First-principles data

Q: What does DFT (r2SCAN) give for trigonal Cr3W4CN6 (P3m1)?
A: The electronic density of states near the Fermi level (within about 0.4 eV) is 0.654 states/eV per atom, the G_VRH is 203.9 GPa, the Young's modulus (Voigt–Reuss–Hill average) is 517.9 GPa, the single-crystal elastic constant C11 is 682.6 GPa, the single-crystal elastic constant C12 is 184.7 GPa and the single-crystal elastic constant C13 is 206.8 GPa.

Task: estimate the DFT (PBEsol) result for hafnium on the scandium site in cubic Sc6Si2C (Fm-3m) (1/24 substitution).
Answer: electronic density of states near the Fermi level (within about 0.4 eV) 0.892 states/eV per atom

Q: What does DFT (PBEsol) give for a neutral cobalt-on-iridium antisite in monoclinic Ir-Co-Ni compound IrCo3Ni4 (C2/m) (32-atom host supercell)?
A: The electronic density of states near the Fermi level (within about 0.4 eV) is 1.231 states/eV per atom, the spin polarization ratio near the Fermi energy is -53.23 %, the total spin magnetic moment of the cell is 33.29 Bohr magnetons and the largest atomic spin magnetic moment is 1.744 Bohr magnetons.

Q: What does r2SCAN+rVV10+SOC give for monoclinic ordered Ba2.5Sr2.5Mg (C2/m)?
A: The electronic density of states near the Fermi level (within about 0.4 eV) is 1.331 states/eV per atom.

Q: What does DFT-LDA give for Co4SiGe3 (Cm)?
A: The electronic density of states near the Fermi level (within about 0.4 eV) is 0.685 states/eV per atom.

Task: estimate the DFT (r2SCAN) result for gallium on the iron site in L10 NiFe (P4/mmm) (1/16 substitution).
Answer: electronic density of states near the Fermi level (within about 0.4 eV) 0.570 states/eV per atom, spin polarization ratio near the Fermi energy -51.51 %, total spin magnetic moment of the cell 51.85 Bohr magnetons and largest atomic spin magnetic moment 2.868 Bohr magnetons

Q: What does DFT-LDA give for phosphorus on the selenium site (4-fold site) in beta-copper(II) selenide (1/18 substitution)?
A: The electronic density of states near the Fermi level (within about 0.4 eV) is 0.425 states/eV per atom.

Q: What does DFT (PBEsol) give for orthorhombic barium iridium germanide Ba3Ir4Ge16 (Fmmm)?
A: The electronic density of states near the Fermi level (within about 0.4 eV) is 0.443 states/eV per atom.

Q: What does DFT (r2SCAN) give for tetragonal lanthanum nickel gallium silicide La2Ni4GaSi3 (P-4m2)?
A: The electronic density of states near the Fermi level (within about 0.4 eV) is 0.665 states/eV per atom.

Q: What does DFT (r2SCAN) give for zirconium on the scandium site in trigonal yttrium scandium nitride YSc2N3 (P-3m1) (1/8 substitution)?
A: The electronic density of states near the Fermi level (within about 0.4 eV) is 0.091 states/eV per atom.

Q: What does r2SCAN+SOC give for lead on the bismuth site in trigonal Y-Sc-Ru-Bi compound Y3Sc3RuBi2 (P31m) (1/6 substitution) (remark: doubtful: the average over energy may be far from the value at the Fermi level itself, and can even change the other way)?
A: The electronic density of states near the Fermi level (within about 0.4 eV) is 0.855 states/eV per atom.

Task: estimate the DFT (r2SCAN) result for orthorhombic calcium nickel oxide CaNi2O5 (Cmcm) (remark: not the ground state).
Answer: electronic density of states near the Fermi level (within about 0.4 eV) 0.279 states/eV per atom, spin polarization ratio near the Fermi energy -2.93 % and largest atomic spin magnetic moment 1.126 Bohr magnetons

Q: What does BEEF-vdW give for Ba substituting for K in K2HfNbO6 (Fm-3m) (1 in 8)?
A: The electronic density of states near the Fermi level (within about 0.4 eV) is 0.438 states/eV per atom.

Q: What does SOGGA give for tungsten on the niobium site in orthorhombic Ti-Nb-Ru-Al compound Ti2NbRuAl4 (Pmmm) (1/4 substitution)?
A: The electronic density of states near the Fermi level (within about 0.4 eV) is 0.647 states/eV per atom.

Q: What does DFT (r2SCAN) give for Nb substituting for Ta in Sr3Ta2O7 (I4/mmm) (1 in 4)?
A: The electronic density of states near the Fermi level (within about 0.4 eV) is 0.227 states/eV per atom.

Q: What does DFT (r2SCAN) give for Ag substituting for Ir in TaIrSi (Pnma) (25% Ag)?
A: The electronic density of states near the Fermi level (within about 0.4 eV) is 0.415 states/eV per atom.

Q: What does DFT (PBEsol) give for a neutral missing oxygen atom (site 5 of 6) in rhombohedral zinc indium iron oxide Zn3InFeO6 (R3m) (33-atom host supercell) (remark: not the ground state)?
A: The electronic density of states near the Fermi level (within about 0.4 eV) is 0.259 states/eV per atom, the spin polarization ratio near the Fermi energy is -64.95 %, the total spin magnetic moment of the cell is 8.151 Bohr magnetons and the largest atomic spin magnetic moment is 2.315 Bohr magnetons.

Task: estimate the r2SCAN+SOC result for TiMo2Al8 (Cm).
Answer: electronic density of states near the Fermi level (within about 0.4 eV) 0.406 states/eV per atom

Task: estimate the DFT (r2SCAN) result for a neutral missing carbon atom (next to 3 Hf and 3 V) in trigonal hafnium vanadium aluminum carbide HfV3Al2C2 (P3m1) (32-atom host supercell).
Answer: electronic density of states near the Fermi level (within about 0.4 eV) 0.583 states/eV per atom

Task: estimate the DFT (PBEsol) result for orthorhombic Ir2Pd2Co3NiSi4 (Fmm2).
Answer: electronic density of states near the Fermi level (within about 0.4 eV) 0.934 states/eV per atom, G_VRH 77.90 GPa, Young's modulus (Voigt–Reuss–Hill average) 211.0 GPa, largest normal-mode wavenumber at the simulation cell's Brillouin-zone center 444.9 cm-1, E_mix (ref. IrPdNi2Si2 and IrPdCo2Si2, both P4mm) 2.705 meV atom⁻¹ and Poisson's ratio from the Hill-averaged bulk and shear moduli 0.354

Q: What does WC give for titanium on the tungsten site (site 3 of 5) in trigonal V2W5C2N5 (P3m1) (x_Ti = 20%)?
A: The electronic density of states near the Fermi level (within about 0.4 eV) is 0.445 states/eV per atom.

Q: What does DFT-LDA give for orthorhombic chromium palladium arsenide CrPdAs (Pnma)?
A: The electronic density of states near the Fermi level (within about 0.4 eV) is 0.448 states/eV per atom, the spin polarization ratio near the Fermi energy is 51.94 % and the largest atomic spin magnetic moment is 2.993 Bohr magnetons.

Task: estimate the hybrid DFT (HSE06) result for aluminum on the tin site in tetragonal Ni-Sn compound NiSn4 (P4/nbm) (x_Al = 6.25%).
Answer: electronic density of states near the Fermi level (within about 0.4 eV) 0.360 states/eV per atom

Task: estimate the DFT (r2SCAN) result for tetragonal nickel platinum sulfide NiPtS2 (I4_122).
Answer: electronic density of states near the Fermi level (within about 0.4 eV) 0.363 states/eV per atom and E_mix (ref. PtS and NiS, both P42/mmc) 13.37 meV atom⁻¹